We ran LDA on BiSbSe3 in Cm (remark: doubtful: it includes the strain energy of another functional's geometry) and found that its energy of formation is -0.3 eV per atom. We ran PET-OMat-S (machine-learned potential) on Hf2Ru2VN5 in I4/mmm and found that its volume is 11 Å³ per atom. When Hg2ZnTe3 in C2 is calculated with PBE0@PBE, the theoretical band gap is 1.4 eV. When RuMoN2 in P4/mmm is calculated with SCAN, the theoretical band gap is 0.0 eV. When CdZnS2 in P3m1 (+0.75% [1-100] uniaxial strain) is calculated with GGA-PBE (remark: doubtful), the static permittivity is 10. We ran LAK on zirconium silicate (ZrSiO4) in F-43m (remark: doubtful: it includes the strain energy of another functional's geometry) and found that its energy of formation is -3.3 eV per atom. In the lab, ZrSiO4 (phase not stated) shows a formation enthalpy of -2033.4 kJ/mol (298 K). We ran PET-OMat-S+D3(BJ) (machine-learned potential) on Ga3AlP3As in Cm and found that its volume is 21 Å³ per atom. We ran GGA-PBE on ReSSe in P-6m2 and found that its density of states within about 0.2 eV of the Fermi level is 0.853 states/eV per atom. We ran RPBE on In2Ga2P3As in R3m (+3% equibiaxial strain in (0001)) (remark: doubtful: the gap is so narrow that the bands may be crossed or inverted) and found that its theoretical band gap is 0.0 eV. We ran GGA-PBEsol on Fe2GeSi in P-6m2 and found that its energy of formation is -0.3 eV per atom. We ran GGA-PBE on wurtzite boron nitride (+0.5% [0001] uniaxial strain) and found that its energy relative to the unstrained cell is 0.461 meV/atom and its uniaxial stress, positive in tension is 4.903 GPa. We ran LAK on B33 CuZr and found that its theoretical band gap is 0.0 eV. We ran MACE-MPA-0 (machine-learned potential) on SnPbSiO6 in P2 and found that its volume is 20 Å³ per atom. When Pt2NiCuAl5 in P3m1 (+1.5% uniaxial strain along [0001], other dimensions held) is calculated with GGA-PBEsol (remark: doubtful), the energy relative to the unstrained cell is 1.780 meV/atom. We ran GGA-PBEsol on LaBiAl2O6 in P42/mcm (+1.5% strain along the [100] axis, no transverse cell relaxation) and found that its mean distance to the nearest neighbour is 2.022 Å, its shortest distance from Al to its first shell of neighbours is 1.904 Å and its longest distance from Al to its first shell of neighbours is 1.920 Å. We ran GGA-PBEsol on yttrium (Y) in Fm-3m (at a pressure of 6 GPa) and found that its density is 5.413 g/cm³, its mean distance to the nearest neighbour is 3.379 Å and its shortest distance from Y to another atom is 3.379 Å. Measurements on Y (hcp, P63/mmc) at ambient pressure find a density of 4.48 g/cm³ (293 K). When PdNi3Si4 in Pm (+1.5% biaxial strain in the (001) plane, other dimensions held) is calculated with GGA-PBEsol, the mean distance to the nearest neighbour is 2.315 Å, the shortest distance from Pd to its first shell of neighbours is 2.376 Å and the longest distance from Pd to its first shell of neighbours is 2.769 Å. We ran PBE+D3(BJ) on HfTiPtSe6 in P3m1 (+1.5% equibiaxial strain in (0001)) and found that its lattice constant a is 3.715 Å, its lattice constant c is 16.77 Å, its density is 7.418 g/cm³, its mean distance to the nearest neighbour is 2.591 Å, its shortest distance from Pt to its first shell of neighbours is 2.511 Å and its longest distance from Pt to its first shell of neighbours is 2.514 Å. We ran GGA-PBEsol on CaH2 in Fm-3m and found that its density is 1.808 g/cm³, its mean distance to the nearest neighbour is 2.324 Å, its lattice constant a is 5.368 Å and its mean distance from the H site to its 4 nearest neighbours is 2.324 Å. Experiment gives CaH2 (Pnma) a density of 1.9 g/cm³ (298 K). We ran r²SCAN on PdAu4Cu3Sn4 in C2/m (at a pressure of 6 GPa) and found that its density of states within about 0.4 eV of the Fermi level is 0.295 states/eV per atom. We ran GGA-PBE on AgCuCl2 in P3m1 and found that its theoretical band gap is 0.3 eV. When Ca3Mn2O7 in Cmcm (ε_biax = -3.6% in the (001) plane, all other strains zero) is calculated with LDA (remark: doubtful: the gap is so narrow that the bands may be inverted), the hole mass (harmonic mean over directions) is 2.088 m_e. We ran GGA-PBE on RbAgAu6S4 in Cm (-2% uniaxial strain along [010]) and found that its volume is 28 Å³ per atom. We ran GFN1-xTB (tight binding) on SiGe in R-3m and found that its volume is 23 Å³ per atom.